First-principles data

With ωB97M-V//PBE0-D3(BJ), we obtain for the gas-phase reaction NbF5(AsH3) → NbF5 + AsH3 (remark: not checked against measurements) a ΔrG (298 K, 1 bar) of -5 kJ mol⁻¹, a ΔrG (500 K, 1 bar) of -34 kJ mol⁻¹ and a ΔrG (700 K, 1 bar) of -62 kJ mol⁻¹.
Calculations on a bilayer of H-MoSTe (S-Mo-Te from the bottom) on H-MoSTe (Te-Mo-S from the bottom) sliding from AbA BcB to AbA CaC stacking (sites lettered from the bottom, anions in capitals) with rev-vdW-DF2 (remark: the same calculation in r2SCAN+rVV10 missed its lab check; sensitive to the choice of valence shells) yield a Frenkel–Kontorova width of a shear-type domain wall of 3.56 nm.
With transition-state theory on rev-vdW-DF2//r²SCAN+rVV10, we obtain for the etch step (*Ge)2(*SiH)Ge• + C2F6(g) → (*Ge)2(*SiH)GeF + CF3(CF2)(g) (the dangling bond taking F from C2F6) on Si0.5Ge0.5(100)-(2×1), with one H on each dimer atom (1.22 nm² cell) (remark: r2SCAN+rVV10 missed its lab check on barriers; one random arrangement of the alloy; semilocal DFT tends to lower or remove radicals' barriers) a log10 of the reaction rate per free site in s⁻¹ from the gas phase at 1 Torr and 25 °C of -12.5, a log10 of the reaction rate per free site in s⁻¹ from the gas phase at 1 Torr and 250 °C of -6.0, a log10 of the reaction rate per free site in s⁻¹ from the gas phase at 1 Torr and 600 °C of -2.3, a log10 of the forward rate constant (s⁻¹) at 25 °C, starting from the adsorbed reactant of -4.5 and a log10 of the forward rate constant (s⁻¹) at 250 °C, starting from the adsorbed reactant of 3.1.
Calculations on Zn-site Li at the 30° S-core Shockley partial in zinc(II) sulfide (F-43m) (Burgers vector 1/6⟨112⟩, line along ⟨110⟩, glide plane (111), core structure: glide set, unreconstructed, one defect per 15.2 Å of line) with DFT (r2SCAN) yield a shortest bond length of Li at the dislocation core in the +1 charge state of 2.38 angstrom, a Loewdin partial charge of the lithium atom at the dislocation core, for overall defect charge +1 of 0.63 e, a distance from the dislocation core center to the most stable site, q = +1 of 2.4 angstrom and a ΔV/V (Voronoi) of its most favorable site in the clean core (q = +1) of -0.4 %.
Calculations on the band of the O-H stretch of weakly hydrogen-bonded OH bonded to Si (the lower in wavenumber of 2 such; 2 modes per cell) at the reacting site before the step O-H* + HfCp2Me2 → O-Hf(C5H5)2Me* + CH4 on hydroxylated α-cristobalite SiO2(101) (single silanols, 4.9 OH/nm²) (1.6 nm² cell) with r²SCAN+rVV10 (remark: such values missed their lab check in r2SCAN+rVV10; rough for a hydrogen-bonded group) yield an anharmonic frequency (Morse estimate) of 3499 cm^-1.
With RPBE, we obtain for a single Fe adatom at a close-packed step of Ir(100) an E(step foot) − E(terrace) of -0.180 eV.
With PBE0-D3(BJ)//ωB97X-D3(BJ), we obtain for the gas-phase dissociative ionization e⁻ + BMe2(SiMe3) → BMe2 + SiMe3⁺ + 2 e⁻ (remark: not checked against measurements) a thermochemical threshold at 0 K of 9.71 eV.
Calculations on the gas-phase dissociative ionization e⁻ + CoCp(C4H6) → CoCp⁺ + 1,3-C4H6 + 2 e⁻ (ligand: butadiene) with B2GP-PLYP-D3(BJ)//ωB97X-D3(BJ) (remark: not checked against measurements) yield a thermochemical threshold at 0 K of 10.40 eV.
Calculations on the reaction O-H* + O-Zr(NMe2)3* → (O)2Zr(NMe2)2* + HNMe2 (later ligand exchange; following O-H* + Zr(NMe2)4 → O-Zr(NMe2)3* + HNMe2; the grafted Zr is bonded to two O of the surface) on hydroxylated monoclinic HfO2(-111) with 2.3 terminal and 2.3 bridging OH/nm² (1.31 nm² cell) with transition-state theory on rev-vdW-DF2//r²SCAN+rVV10 (remark: r2SCAN+rVV10 missed its lab check on barriers; the products lie above the transition state) yield a common logarithm of the reaction rate constant over the barrier (s⁻¹) at T = 100 °C of -2.4, a common logarithm of the reaction rate constant over the barrier (s⁻¹) at T = 200 °C of 0.7, a common logarithm of the reaction rate constant over the barrier (s⁻¹) at T = 300 °C of 2.7 and a common logarithm of the reaction rate constant over the barrier (s⁻¹) at T = 400 °C of 4.1.
With DFT (r2SCAN), we obtain for Cr-decorated (21-31) twin boundary in hcp Ru (one solute atom per 0.93 nm²) (remark: not checked against measurements; the host has moments that may be an artifact) a segregation energy to the free surface, referenced to a substitutional solute in bulk Ru, without solute migration to another surface site after cleavage (negative favours segregation) of -0.44 eV.
With DFT (r2SCAN), we obtain for an ordered alloy formed by replacing 1 out of every 16 Ge atoms with O in germanium (Fd-3m) (neutral Ge15O cell of symmetry Imm2, in shear on (111) along [11-2], other stresses relaxed) (remark: the cell distorts with no load, and only one orientation of that was followed) an E_strain at shear strain γ = 1.4% of 0.4 meV/atom, an E_strain at shear strain γ = 3.5% of 2.9 meV/atom, an E_strain at shear strain γ = 7% of 11.1 meV/atom, an E_strain at shear strain γ = 10.5% of 24.1 meV/atom, an E_strain at shear strain γ = 14% of 41.0 meV/atom and an E_strain at shear strain γ = 17.5% of 60.9 meV/atom.
With DFT (r2SCAN), we obtain for Sn migration by the interstitial mechanism in Ta2C (P-3m1) a Bader charge on Sn in the most stable configuration of -0.86 e, a μ(Sn) in the lowest-energy state of 0 Bohr magnetons, a defect relaxation volume in the ground state of 24.3 Å3 and a shortest Sn–Ta interatomic distance in the most stable configuration of 2.45 angstrom.
Calculations on the Mg-doped Σ9 (221)[1-10] symmetric tilt grain boundary in bcc Mo (substituting for Mo, 3.36 solute atoms per nm²) with LAK + Landauer transport (remark: the same calculation in r2SCAN missed its lab check on pure metals' clean boundaries; may not be converged) yield a segregation-induced change in GB specific resistance of 0.246 fΩ m², a resistance-area product of 1.19 fΩ m², a R̄ of 57.8 % and a conductance per area from the Landauer formula of 0.4857 ×10¹⁵ S/m².
Calculations on a substitutional bromine impurity at the oxygen site (BrO) in wurtzite zinc(II) oxide (P63mc) (charge +1, no free-carrier scattering, 1e20 defects/cm³, averaged over directions) with r²SCAN + T-matrix and Boltzmann transport (remark: this method missed its lab check on dopants that give free carriers; the defect's scattering is probably a little low) yield a κL (300 K, defect IFC perturbation only) of 35.3 W/m·K.
Calculations on TiO2 in the rutile structure with Ti partially replaced by Y and Sb (1 and 1, respectively, in 16 formula units) (lowest arrangement found, stress-free, space group Cm, the ideal rutile cell's axes a ≤ b, single domain at 0 K and fixed strain) with DFT-LDA (remark: the same calculation in r2SCAN+rVV10 missed its lab check; the rutile cell can't hold a distortion that may lower it; functionals disagree on how polar it is; the cell is polar, so this may be a frozen ferroelectric's response; undoped rutile TiO2 comes out much too soft) yield a large-signal εr (E ∥ b, ±1 MV/cm) of 169, an induced polarization ΔPb at 1 MV/cm (E ∥ b, polarity with the weaker response) of 14.86 μC/cm2, an energy stored per unit volume in a 1 MV/cm field along the stiffer of the ±b directions of 5.76 J/cm³, an electric-field-induced polarisation under 1 MV/cm in the more polarisable sense of the b axis of 14.98 μC/cm2 and a volumetric capacitive energy density at 1 MV cm⁻¹ along b, for the field sign giving the larger induced polarization of 5.93 J/cm³.
With rev-vdW-DF2, we obtain for a single Ni adatom on monolayer WS2 (remark: the same calculation in r2SCAN+rVV10 missed its lab check on metal adatoms; the program warned about an electronic state) an adatom adsorption energy, E_ads = E(slab+atom) − E(slab) − E(atom) of -3.171 eV.